Crystal, Symmetry, System, Theory, Remark, EA [eV]
Ga₃AlBAs₅ (1 0 0) surface, "Imm2, no. 44", 7.7 Å film, PBEsol+D3(BJ), -, 4.40
ZnGePAs (0 1 0) surface, "Cc, no. 9", 7.8 Å film, r2SCAN+D3(BJ), -, 4.58
Rb2MgCl2Br2, I4/mmm, "(100) surface, 12.5 Å film", PBEsol, -, 1.97
BiSb2GaSe6, Cm, "sheet, 1 layer", r2SCAN+rVV10, doubtful, 5.04
BaAgSbSe₃ (0 1 0) surface, "P2₁/m, no. 11", 12.7 Å film, PBEsol, -, 3.43
K₂PbSn₂Se₄ (0 1 0) surface, "C2/m, no. 12", 4.2 Å film, HSE06, -, 3.35
Tl₂Cu₂ZrS₄ (0 1 0) surface, "C2/m, no. 12", 7.4 Å film, HSE06, -, 3.32
MgZn₂S₂Se (1 0 0) surface, "Imm2, no. 44", 11.7 Å film, LDA, -, 4.00